Simulation summary

triclinic AlGa3S6 (space group P1, triclinic) by WC => enthalpy of mixing ΔH_mix from the Cc end members Ga2S3 and Al2S3 2.181 meV per atom
AlGaS3 (space group Cc) by hybrid DFT (HSE06) (remark: doubtful: it includes the strain energy of another functional's geometry) => enthalpy of mixing ΔH_mix from the Cc end members Ga2S3 and Al2S3 2.037 meV per atom